La- and H-doped o-Hf0.5Zr0.5O2 (Pca2₁), La on 3.12% of cation sites and H on 1.56% of anion sites, zero pressure, one Zr16Hf15LaO63H SQS by r²SCAN (remark: not checked against measurements) => bulk modulus K (VRH) 206 GPa, VRH shear modulus 107 GPa